First-principles data

r2SCAN-D4//ωB97X-D3(BJ) gives the gas-phase dissociation WF3(OH) → WF3 + OH (remark: not checked against measurements; a ground state's spin is unsure) a bond dissociation energy at 0 K of 4.60 eV.